Calculated properties

Within HSE, tetragonal HfTaW2Mo4 (space group #123) is found to have a D(E) averaged from about 0.2 eV below to about 0.2 eV above E_F of 0.487 states/eV per atom.

Within r²SCAN, orthorhombic Sm2Ag2ZnHgGa4 (space group #21) is found to have an average volume per atom of 20.8 Å³/atom.

B2 BaTe was studied in evGW@r2SCAN, where its calculated E_g^dir equals 2.388 eV.

zinc blende BeSe (under +1.5% shear between [001] and [110]) was studied in HSE, where its calculated energy gap equals 3.47 eV. When unstrained BeSe (adamantine, F-43m) is measured, the band gap is 4.3 eV (300 K).

Cs2Na2HgSb2 (space group R-3m) was studied in r²SCAN (remark: doubtful), where its directional harmonic mean hole mass ⟨1/m_h*⟩⁻¹ equals 0.903 m_0.

Within TPSS, cubic SrAlF6 (space group #225) is found to have a D(E) averaged from about 0.2 eV below to about 0.2 eV above E_F of 1.702 states/eV per atom.

tetragonal SrLaPd2 (space group #123) was studied in PET-MAD-S 1.6 (machine-learned potential), where its average volume per atom equals 25.0 Å³/atom.

Within HSE, cubic BaLaAuGa (space group #216) is found to have a single-crystal elastic constant C44 of 20.47 GPa, a Hill-averaged Poisson ratio of 0.308, a v_L (polycrystal) of 3.017 km s⁻¹, a transverse elastic wave velocity in the polycrystal of 1.590 km s⁻¹ and an elastic Debye temperature θ_D of 170.8 K.

Within BEEF-vdW, SrCaS6 (space group P-4) is found to have a G_Hill of 15.21 GPa, a Young's modulus (Voigt–Reuss–Hill average) of 39.84 GPa, a max. Γ phonon freq. (computed cell) of 443.3 1/cm, a mixing enthalpy with respect to P-421m SrS3 and P-421m CaS3 of 1.594 meV per atom, a Hill-averaged Poisson ratio of 0.310 and a v_L (polycrystal) of 4.318 km s⁻¹.

Within GGA-PBEsol, monoclinic AlGaTe3 (space group #9) ((100) biaxial strain, ε = -1%) is found to have a calculated E_g^dir of 0.577 eV.

Within GGA-PBEsol, hexagonal In3P2As (space group #186) is found to have an elastic Debye temperature θ_D of 270.9 K.

Within LDA, tetragonal BaMgAg (space group #129) is found to have a D(E) averaged from about 0.2 eV below to about 0.2 eV above E_F of 0.795 states/eV per atom.

Within rVV10, SnReS2Se2 (space group P-6m2) is found to have a lowest optical phonon frequency at Γ (imaginary shown as negative) of 26.06 1/cm.

PtAlSi (space group P4/nmm) was studied in r²SCAN, where its ΔE_f equals -0.75 eV/atom.

Within r²SCAN, TaVN2 (space group P-6) is found to have a D(E) averaged from about 0.4 eV below to about 0.4 eV above E_F of 0.261 states/eV per atom.

monoclinic Y5Ge (space group #12) was studied in HSE, where its lowest optical phonon frequency at Γ (imaginary shown as negative) equals 28.11 1/cm.

Be2ZnSSe2 (space group Cmc21) was studied in r²SCAN, where its electron band mass equals 0.44 m_0.

orthorhombic Cd3ZnS2Te2 (space group #25) was studied in PET-MAD-S 1.6 (machine-learned potential), where its bulk elastic modulus equals 50 GPa.

Within HSE, Ga4PAsSb2 (space group P3m1) is found to have an average volume per atom of 25.1 Å³/atom.

monoclinic CdZn2Te3 (space group #9) ((001) biaxial strain, ε = +0.75%) was studied in bond-order (force field), where its average volume per atom equals 29.7 Å³/atom.

Li7TaO6 (space group R3) (+2.4% biaxial strain in the (0001) plane, other dimensions held) was studied in PET-OMat-S+D3(BJ) (machine-learned potential), where its E_strain equals 7.274 meV per atom and its ⟨σ_∥⟩ (tension positive) equals 5.096 GPa.

monoclinic SbN (space group #12) was studied in optB88-vdW (remark: doubtful: it relaxed to a cell whose proportions differ from the given one's by over 8%), where its calculated E_g^dir equals 1.575 eV.

Within PET-OMat-S (machine-learned potential), tetragonal MgSc2In (space group #123) is found to have a G_Hill of 34.51 GPa, a Young's modulus (Voigt–Reuss–Hill average) of 86.58 GPa, a single-crystal elastic constant C11 of 102.6 GPa, a single-crystal elastic constant C12 of 18.11 GPa, a single-crystal elastic constant C13 of 53.01 GPa and a single-crystal elastic constant C33 of 76.84 GPa.

Within GGA-PBEsol, orthorhombic Ca3PdAs4 (space group #71) (remark: without LO-TO splitting) is found to have a highest phonon wavenumber at q = 0 (without LO–TO splitting) of 254 1/cm.